First-principles data

Formula  Symmetry  System  Method  Remark  WF [eV]  observed
ordered Ta$_2$Se$_{0.5}$S$_{0.5}$  P4mm  (110)-oriented surface, 9.4 Å film  DFT (PBEsol)  -  4.12  -
NiSi2  Fm-3m  (111) surface, 15.7 Å film  DFT (PBE)  -  4.60  NiSi2 (Fm-3m): work function 5.03 eV
GeSb$_2$Se$_4$  -  As replacing Se (next to 3 Sb) in a sheet, under +2.4% of biaxial strain in its plane, 25% As  DFT-LDA  doubtful  5.75  -
WMoC$_2$S$_2$  Cm  (010)-oriented surface, 3.7 Å film  DFT-LDA  -  5.45  -
Te-I  -  (0001)-oriented surface, 21.8 Å film  r2SCAN+rVV10  -  4.67  Te (P3121): work function 4.73 eV (approximate, photoelectric threshold)
Hf$_2$Ag  I4/mmm  (001)-oriented surface, 5.9 Å film  DFT (PBEsol)  -  3.92  -
InTe  -  (110)-oriented slab, about 13 Å thick, with Pb for the outermost In  DFT-LDA  -  4.30  -
Be$_2$PI  R3m  two-dimensional crystal, 3 layers  PBE+D3(BJ)  doubtful  5.24  -
AgCu  C2/m  (001)-oriented surface, 8.6 Å film  DFT (PBEsol)  -  4.56  -
K$_2$Au$_3$  Immm  (100)-oriented surface, 7.3 Å film  DFT (PBE)  -  3.17  -
TiTaSi2  P-6m2  (11-20) surface, 4.4 Å film  MS2  -  3.52  -
TaNbN2  Cmc21  (110) surface, 4.1 Å film  vdW-DF-cx  -  2.77  -
NiAs-type CrSb  -  (10$\bar{1}$0)-oriented surface, 6.8 Å film  DFT (PBEsol)  -  4.84  -
orthorhombic InS  -  (010)-oriented surface, 5.3 Å film  DFT (PBEsol)  -  4.55  -
TiAl$_4$  -  (100)-oriented slab, about 11 Å thick ({210} on the underlying cubic axes)  r2SCAN meta-GGA  -  4.52  -
Ru$_2$NiAl$_3$  Cmmm  (010)-oriented surface, 6.2 Å film  DFT (PBE)  -  4.86  -
Hf$_3$Zr$_3$SiC$_2$N$_3$  Cm  (010)-oriented surface, 15.0 Å film  DFT (PBEsol)  -  3.01  -
γ-P$_3$N$_5$  -  (100)-oriented surface, 6.5 Å film  DFT (PBEsol)  -  6.55  -
CeSn$_3$  -  (111)-oriented slab, about 8 Å thick  DFT (PBEsol)  -  3.95  -
half-Heusler ScAuSn  F$\bar{4}$3m  (110)-oriented surface, 9.2 Å film  DFT (PBE)  -  4.03  -
Ba2SrSi6  C2/m  (010) surface, 6.0 Å film  DFT-LDA  -  3.26  -
LiZn  Pm$\bar{3}$m  (110)-oriented surface, 4.3 Å film  PBE+D3(BJ)  -  2.96  -
CoNi$_4$  C2/m  (001)-oriented surface, 15.7 Å film  WC  -  4.43  -
CoNiGeSi  Pmn2$_1$  (010)-oriented surface, 5.3 Å film  r2SCAN meta-GGA  -  4.84  -